Calculated properties

GaAlP2 in P3m1 was studied in PET-OMAD-S (machine-learned potential), where its minimum optical phonon frequency ω_min at the Γ point (imaginary modes negative) equals 82.15 cm-1.

Within PET-OMat-S (machine-learned potential), VCr3C4 in Pmmm, orthorhombic is found to have a minimum optical phonon frequency ω_min at the Γ point (imaginary modes negative) of 103.1 cm-1.

Within r2SCAN+D3(BJ), bismuth tellurochloride in P6_3mc, hexagonal is found to have a minimum optical phonon frequency ω_min at the Γ point (imaginary modes negative) of 19.02 cm-1.

Within MACE-MPA-0 (machine-learned potential), LaBiAl2O6 in I-42m is found to have a minimum optical phonon frequency ω_min at the Γ point (imaginary modes negative) of -120.5 cm-1.

Within GGA-PBEsol, tantalum digermanide in I4/mmm, tetragonal (pressurized to 3 GPa) is found to have a minimum optical phonon frequency ω_min at the Γ point (imaginary modes negative) of 176.1 cm-1.

Within GGA-PBEsol, ordered Sn0.75Si0.25O2 in R-3, rhombohedral (+0.8% equibiaxial strain in (0001)) is found to have a minimum optical phonon frequency ω_min at the Γ point (imaginary modes negative) of 92.27 cm-1.

Within GGA-PBE, a sheet of gallium(II) sulfide (uniaxial strain of +1% in the sheet plane, transverse to the shortest primitive vector) is found to have a minimum optical phonon frequency ω_min at the Γ point (imaginary modes negative) of 67.50 cm-1.

HfSi4C5 in R3m was studied in PET-OMat-S (machine-learned potential), where its minimum optical phonon frequency ω_min at the Γ point (imaginary modes negative) equals 54.20 cm-1.